Relaxed structures from a DFT study of the gas-phase protolysis Mo(OH)2Cl2 + H2O → Mo(OH)3Cl + HCl

They can include metastable forms and fragments. Learned potentials proposed many of the starting structures.

A free molecule (1 Cl, 3 H, 1 Mo and 3 O atoms, triplet), relaxed in ωB97X-D3(BJ):
8
pbc="F F F"
Mo 0.09 -0.006 0.338
Cl -0.498 0.032 -1.871
O 1.806 -0.741 0.164
H 2.163 -0.972 -0.705
O -1.275 -1.119 0.979
H -1.946 -1.477 0.382
O -0.04 1.828 0.701
H -0.301 2.454 0.012

A free molecule (1 Cl, 3 H, 1 Mo and 3 O atoms, singlet), relaxed in ωB97X-D3(BJ):
8
pbc="F F F"
Mo -0.148 0.087 0.292
Cl 0.878 -0.494 -1.661
O 1.135 1.293 0.935
H 1.936 1.485 0.428
O -0.241 -1.6 1.1
H 0.084 -2.393 0.652
O -1.736 0.798 -0.398
H -1.909 0.823 -1.349

The reactants' complex (2 Cl, 4 H, 1 Mo and 3 O atoms, triplet), relaxed in ωB97X-D3(BJ):
10
pbc="F F F"
Mo 0.036 0.398 -0.274
Cl 2.208 1.103 -0.154
Cl -0.605 1.571 -2.162
O -0.371 -1.288 -1.001
H -0.711 -1.277 -1.908
O -1.254 1.2 0.802
H -1.799 1.865 0.353
O 0.562 -0.917 1.471
H 1.5 -0.821 1.697
H 0.434 -1.833 1.177
